DFT results

DFT (r2SCAN) gives ScZrCoPt (F4̄3m) a net spin moment of 0.00 μB per atom.
rev-vdW-DF2 predicts that indium(II) sulfide (InS) (C2/m) has a net spin moment of 0.00 μB per atom.